First-principles data

| compound | symmetry | system | functional | remark | result |
|---|---|---|---|---|---|
| Al1 As2 In3 P1 Sb1 | #38 | - | DFT-r2SCAN | - | DOS near E$_{F}$ (about ±0.4 eV) 0.432 states/eV per atom; mixing energy relative to In$_{4}$PAs$_{2}$Sb and Al$_{4}$PAs$_{2}$Sb in the Cmmm structure 15.72 meV/atom |
| rocksalt hafnium(IV) carbide | - | - | DFT-PBE | - | DOS near E$_{F}$ (about ±0.4 eV) 0.134 states/eV per atom |
| alpha-titanium | #194 | Mo at a substitutional site, 1 in every 36 substituted | AM05 | - | DOS near E$_{F}$ (about ±0.4 eV) 1.318 states/eV per atom |
| dipalladium silicide | #157 | Zn dopant on a Pd site (4-fold site), 1 in every 18 substituted | DFT-PBEsol | - | DOS near E$_{F}$ (about ±0.4 eV) 0.160 states/eV per atom |
| titanium monosilicide | #62 | +2.4% biaxial strain in the (100) plane | DFT-PBE | - | DOS near E$_{F}$ (about ±0.4 eV) 0.434 states/eV per atom |
| B20 nickel monosilicide | - | Au dopant on a Ni site, with 12.5% gold | DFT-PBE | - | DOS near E$_{F}$ (about ±0.4 eV) 0.415 states/eV per atom |
| NaLi5 | P-3m1 | - | DFT-PBEsol | - | DOS near E$_{F}$ (about ±0.4 eV) 0.480 states/eV per atom; intraband plasma frequency ω$_{p}$ (isotropic average) 6.022 eV; Drude plasma frequency for light polarized in the basal plane 6.246 eV; Drude plasma frequency for light polarized along c 5.547 eV; orientation-averaged ρλ product 11.30 10⁻¹⁶ Ω m²; in-plane ρλ product 10.61 10⁻¹⁶ Ω m² |
| Mo1 Nb4 Ta1 W8 | #38 | - | DFT-PBE | - | DOS near E$_{F}$ (about ±0.4 eV) 0.516 states/eV per atom; mixing energy relative to Nb$_{2}$W$_{4}$Mo and Nb$_{2}$W$_{4}$Ta in the Fmm2 structure -17.88 meV/atom |
| IrO2 | P42/mnm | - | DFT-PBE | - | DOS near E$_{F}$ (about ±0.4 eV) 0.495 states/eV per atom |
| Ag3 Al4 | #139 | neutral interstitial N atom, 35-atom simulation cell | DFT (LDA) | - | DOS near E$_{F}$ (about ±0.4 eV) 0.336 states/eV per atom |
| Nb1 Te4 W1 | #187 | neutral W antisite on the Te site (next to 3 W), 24-atom simulation cell | rev-vdW-DF2 | - | DOS near E$_{F}$ (about ±0.4 eV) 0.603 states/eV per atom |
| Hg1 Li3 | #225 | - | PBE+D3 | - | DOS near E$_{F}$ (about ±0.4 eV) 0.426 states/eV per atom |
| NbMoC2 | P-3m1 | neutral C interstitial, 36-atom cell | DFT (LDA) | - | DOS near E$_{F}$ (about ±0.4 eV) 0.525 states/eV per atom |
| N5 Nb3 Ta2 | #187 | neutral vacant N site (next to 6 Ta), 40-atom simulation cell | DFT-PBEsol | - | DOS near E$_{F}$ (about ±0.4 eV) 0.195 states/eV per atom |
| MgCuAl2 | Cmcm | - | DFT-r2SCAN | - | DOS near E$_{F}$ (about ±0.4 eV) 0.248 states/eV per atom |
| palladium disulfide | #61 | - | WC | doubtful | DOS near E$_{F}$ (about ±0.4 eV) 0.290 states/eV per atom |